Calculated properties

formula & case & method & remark & result \\
\hline
amorphous In-Zn-O with In:Zn = 1:3 & defect-free, quenched sample 7 & HSE06 ΔSCF on r2SCAN geometries & such values missed their lab check; a learned potential made the glass & change in the mean binding-energy difference O 1s less In 3d (relative to crystalline In2O3) -0.04 eV; change in the mean binding-energy difference O 1s less Zn 2p (relative to crystalline ZnO) -0.43 eV \\
amorphous phase of In-Ga-Zn-O with 2:1:3 cation stoichiometry & defect-free, quenched sample 5 & LAK ΔSCF on r2SCAN geometries & such values missed their lab check; a learned potential made the glass & change in the mean binding-energy difference O 1s less In 3d (relative to crystalline In2O3) 0.12 eV; change in the mean binding-energy difference O 1s less Ga 2p (relative to crystalline β-Ga2O3) -0.20 eV; change in the mean binding-energy difference O 1s less Zn 2p (relative to crystalline ZnO) -0.36 eV \\